Calculated properties

NdAlO₃ perovskite (No. 167), conduction-band electrons by HSE06 => Seebeck coefficient S at T = 900 K and doping concentration 1e+18 cm⁻³ -668 uV/K, Seebeck coefficient S at T = 900 K and doping concentration 1e+19 cm⁻³ -470 uV/K, Seebeck coefficient S at T = 900 K and doping concentration 1e+20 cm⁻³ -274 uV/K, Seebeck coefficient S at T = 900 K and doping concentration 1e+21 cm⁻³ -101 uV/K
SiC (No. 156) by r2SCAN => position of the strongest infrared absorption band 800 cm-1, IR intensity of the most intense mode 1668 km/mol, sum of infrared (IR) band intensities 2590 km/mol, highest longitudinal-optic (LO) polar mode frequency 979 cm-1; vs measured: SiC (phase not stated): zone-centre LO phonon = 969.66 cm⁻¹
indium β-alumina (InAl₁₁O₁₇) by r2SCAN => pressure coefficient dω/dp of the highest optical phonon 13.9 cm-1/GPa, Grueneisen coefficient of the highest-lying vibrational mode 2.24, minimum phonon Gruneisen parameter with a low-frequency cutoff of 50 cm-1 -2.1, B0 169 GPa
GeAsSe (C2/m) by r2SCAN+SOC (remark: The undoped crystal's own electrons and holes change the coefficient by 10 μV/K or more up to 10¹⁸ per cm³ at 600 K and up to 10¹⁹ at 900 K, and the second set's often at heavier doping and lower temperature too. Those values, of which some even have their sign reversed, hang on the gap, and on giving electrons and holes the same relaxation time. r2SCAN usually makes a gap too narrow. HSE06 gives these bands a gap of 1.06 eV) => electrical conductivity per relaxation time σ/τ of the undoped material in its most conductive direction at 600 K 0.047 ×10¹⁸ per Ω m s, electrical conductivity per relaxation time σ/τ of the undoped material in its most conductive direction at 900 K 0.72 ×10¹⁸ per Ω m s, electrical conductivity divided by relaxation time (undoped, second-best conducting axis, 600 K) 0.018 ×10¹⁸ per Ω m s, electrical conductivity divided by relaxation time (undoped, second-best conducting axis, 900 K) 0.28 ×10¹⁸ per Ω m s, σ/τ (no doping, third principal direction, T = 600 K) 0.0062 ×10¹⁸ per Ω m s, σ/τ (no doping, third principal direction, T = 900 K) 0.087 ×10¹⁸ per Ω m s
SrAuSi3 (I4mm) by PBEsol+SOC => ħω_ph at 50% of cumulative ρ(77 K) 14 meV
olivine NaYGeO₄ by r2SCAN => position of the strongest infrared absorption band 645 cm-1, IR intensity of the most intense mode 563 km/mol, sum of infrared (IR) band intensities 4153 km/mol, highest longitudinal-optic (LO) polar mode frequency 854 cm-1
SrCa₈As₆ (No. 148) by r2SCAN+rVV10 => mean Sr on-site force constant 65 N/m, mean Ca on-site force constant 77 N/m, mean As on-site force constant 89 N/m
Cs₂PuO₂Cl₄ (No. 12) by r2SCAN+rVV10 => Cs RMS displacement per axis at 298 K 0.166 Å, Pu RMS displacement per axis at 298 K 0.137 Å, O RMS displacement per axis at 298 K 0.190 Å, Cl RMS displacement per axis at 298 K 0.171 Å